Calculated properties

Q: What does r2SCAN meta-GGA give for LaRh2P2 [I4/mmm]?
A: The V/N is 17.8 Å³ per atom.

Q: What does r2SCAN+rVV10 give for K4TeO5 [I4]?
A: The V/N is 17.3 Å³ per atom.